First-principles data

ZrPdGe in Cmc21 | PET-OMAD-S (machine-learned potential) | volume per atom 17 Å³/atom
Rh3NiB2 in C2/m, (100) surface, 5.5 Å film | PBEsol | density of electronic states g(E) within roughly 0.2 eV on either side of the Fermi level 1.251 states/eV per atom
MnGa in #166, Cr_{Mn} (site 1 of 3), 1 in every 13 substituted | PBEsol+DMFT | maximum PM-phase persistent d-shell moment 2.916 μB | instantaneous d-shell moment (maximum over sites) 3.243 μB
LiTbSe2(10-10) surface in #166, t_film = 3.5 Å | PBEsol | average distance from each atom to its closest neighbor 2.578 Å | film thickness (nucleus to nucleus) 3.475 Å | shortest nearest-neighbor distance 2.403 Å